Calculated properties

Task: estimate the the RPA on a second structure type (on r2SCAN's orbitals) result for RaNaP in Pnma.
Answer: relative energy ΔE of the half-Heusler structure (RPA) 66 meV atom⁻¹ and magnitude of the RPA total-energy difference relative to the half-Heusler phase 66 meV atom⁻¹

Task: estimate the the RPA on a second structure type (on r2SCAN's orbitals) result for SrNaAs in P4/nmm (type: half-Heusler).
Answer: relative energy ΔE of the half-Heusler structure (RPA) 7 meV atom⁻¹ and magnitude of the RPA total-energy difference relative to the half-Heusler phase 7 meV atom⁻¹